Calculated properties

Within PBEsol, NiCoB (space group Fmmm) (P = 4 GPa) is found to have a DOS within ~0.2 eV of E_F of 0.782 states/eV per atom, a spin polarisation of the electronic states near the Fermi level of -12.94 % and a maximum local spin moment of 0.535 Bohr magnetons.

Within PBE, NbWO4 (space group Cmmm) (in the unit cell of WTiO4) is found to have a DOS within ~0.2 eV of E_F of 0.512 states/eV per atom.

Within revTPSS, ordered Nb0.25Ta0.75Si (space group Pmmm) is found to have a DOS within ~0.2 eV of E_F of 0.403 states/eV per atom.

Within PBEsol, NiCoGeSi (space group P21) (+3% biaxial strain parallel to (010), zero out-of-plane strain) is found to have a DOS within ~0.2 eV of E_F of 0.491 states/eV per atom, an energy difference ΔE with respect to the unstrained lattice of 24.54 meV per atom and an average in-plane normal stress (+ tensile, − compressive) of 10.39 GPa.

VScSi2 (space group Pmc21) (uniaxially strained by +3% along [001]) was studied in WC, where its DOS within ~0.2 eV of E_F equals 0.398 states/eV per atom.

Mg2Pt (space group Fm-3m) (in the unit cell of PtIn2) was studied in revPBE, where its DOS within ~0.2 eV of E_F equals 0.317 states/eV per atom and its mean Fermi velocity ⟨v_F⟩ equals 9.364 10⁵ m/s.

Fe2RhAl (space group P4/mmm) was studied in revPBE, where its DOS within ~0.2 eV of E_F equals 0.719 states/eV per atom, its mean Fermi velocity ⟨v_F⟩ equals 2.954 10⁵ m/s, its spin polarisation of the electronic states near the Fermi level equals 42.94 % and its maximum local spin moment equals 2.123 Bohr magnetons.

Within r²SCAN+rVV10, ordered CuS0.5Se0.5 (space group P-6m2) is found to have a DOS within ~0.2 eV of E_F of 0.695 states/eV per atom, a mean Fermi velocity ⟨v_F⟩ of 4.389 10⁵ m/s, an elastic stiffness c11 of 134.5 GPa, an elastic stiffness c12 of 108.4 GPa, an elastic stiffness c13 of 93.10 GPa and an elastic stiffness c33 of 136.8 GPa.

Within AM05, Ag6CSe (space group P-6m2) (P = 12 GPa) is found to have a DOS within ~0.2 eV of E_F of 0.272 states/eV per atom.

Pd3AlPb2Br2 (space group Imm2) (at 1.5 GPa) was studied in r2SCAN, where its DOS within ~0.2 eV of E_F equals 0.336 states/eV per atom.

IrMoGe2 (space group P21) (-1.6% (001) biaxial strain) was studied in PBE, where its DOS within ~0.2 eV of E_F equals 0.613 states/eV per atom.

Within SCAN, AgAuPt2 (space group P2/m) (+1.5% (001) biaxial strain) is found to have a DOS within ~0.2 eV of E_F of 0.517 states/eV per atom.

Within r2SCAN, B1 LaS is found to have a DOS within ~0.2 eV of E_F of 0.545 states/eV per atom and a mean Fermi velocity ⟨v_F⟩ of 7.352 10⁵ m/s.

ZnZr2 (space group I4/mmm) was studied in PBEsol, where its DOS within ~0.2 eV of E_F equals 1.045 states/eV per atom and its mean Fermi velocity ⟨v_F⟩ equals 3.621 10⁵ m/s.

Within r²SCAN+rVV10, AgIn2Au3 (space group C2/m) (P = 4 GPa) is found to have a DOS within ~0.2 eV of E_F of 0.263 states/eV per atom.

ordered Hf0.5Ti0.5W2 (space group F-43m) ([001], [110] shear strain component = +3%) was studied in r2SCAN, where its DOS within ~0.2 eV of E_F equals 0.382 states/eV per atom, its energy difference ΔE with respect to the unstrained lattice equals 5.278 meV per atom and its stress in shear equals 3.238 GPa.

B33 ZrCu (+1.5% (100) biaxial strain) was studied in MS2, where its DOS within ~0.2 eV of E_F equals 0.954 states/eV per atom and its mean Fermi velocity ⟨v_F⟩ equals 2.422 10⁵ m/s.

Ni3CoFe3 (space group Cm) was studied in PBE, where its DOS within ~0.2 eV of E_F equals 0.973 states/eV per atom, its spin polarisation of the electronic states near the Fermi level equals -57.85 % and its maximum local spin moment equals 2.546 Bohr magnetons.

PdNi3Ge4 (space group Pm) (at 3 GPa) was studied in PBEsol, where its DOS within ~0.2 eV of E_F equals 0.332 states/eV per atom.

Within GFN1-xTB (tight binding), Si4Ge3C (space group P-43m) (+3% biaxial strain parallel to (111), zero out-of-plane strain) is found to have a DOS within ~0.2 eV of E_F of 0.120 states/eV per atom, an energy difference ΔE with respect to the unstrained lattice of 23.76 meV per atom and an average in-plane normal stress (+ tensile, − compressive) of 6.037 GPa.

Within WC, PbBaH6 (space group R-3m) (P = 16 GPa) (remark: doubtful) is found to have a DOS within ~0.2 eV of E_F of 0.013 states/eV per atom.

Mo2GaC MAX phase (space group P63/mmc) (-1.2% biaxial strain in the (11-20) plane) was studied in r2SCAN, where its DOS within ~0.2 eV of E_F equals 0.523 states/eV per atom, its energy difference ΔE with respect to the unstrained lattice equals 4.346 meV per atom and its average in-plane normal stress (+ tensile, − compressive) equals -4.411 GPa.

Within LDA, NbRu2N2 (space group R3m) (remark: doubtful: the cell's symmetry or starting geometry may have kept it from a lower structure) is found to have a DOS within ~0.2 eV of E_F of 0.616 states/eV per atom.

Within WC, WNbS3Te (space group P3m1) is found to have a DOS within ~0.2 eV of E_F of 0.474 states/eV per atom.

Within TPSS, NiPd (space group P-3m1) is found to have a DOS within ~0.2 eV of E_F of 1.800 states/eV per atom, a mean Fermi velocity ⟨v_F⟩ of 2.181 10⁵ m/s, a spin polarisation of the electronic states near the Fermi level of -73.55 % and a maximum local spin moment of 0.792 Bohr magnetons.

Mn (space group Im-3m) was studied in r2SCAN (remark: not the ground state), where its DOS within ~0.2 eV of E_F equals 1.567 states/eV per atom, its mean Fermi velocity ⟨v_F⟩ equals 3.834 10⁵ m/s, its spin polarisation of the electronic states near the Fermi level equals -10.75 % and its maximum local spin moment equals 2.543 Bohr magnetons. Measurements on Mn (γ) find an ordered moment of 2.3 μB (for Mn, antiferromagnetic state).

Within PBEsol, MoVN2 (space group P-3m1) is found to have a DOS within ~0.2 eV of E_F of 0.467 states/eV per atom and a mean Fermi velocity ⟨v_F⟩ of 5.002 10⁵ m/s.

WMo (space group Cmmm) was studied in r2SCAN, where its DOS within ~0.2 eV of E_F equals 0.480 states/eV per atom.

TaNbRu6 (space group P4/mmm) (+0.75% biaxial strain in the (100) plane) was studied in PBEsol, where its DOS within ~0.2 eV of E_F equals 1.150 states/eV per atom, its energy difference ΔE with respect to the unstrained lattice equals 1.775 meV per atom and its average in-plane normal stress (+ tensile, − compressive) equals 2.618 GPa.

In2Sr (space group P63/mmc) (uniaxially strained by +2% along [1-100]) was studied in PBE, where its DOS within ~0.2 eV of E_F equals 0.184 states/eV per atom, its energy difference ΔE with respect to the unstrained lattice equals 2.122 meV per atom and its uniaxial stress σ (positive in tension) equals 1.079 GPa.

AgTa2 (space group I4/mcm) was studied in MS2, where its DOS within ~0.2 eV of E_F equals 0.773 states/eV per atom.

TaAgLi2O4 (space group P-6m2) was studied in r2SCAN, where its DOS within ~0.2 eV of E_F equals 0.182 states/eV per atom.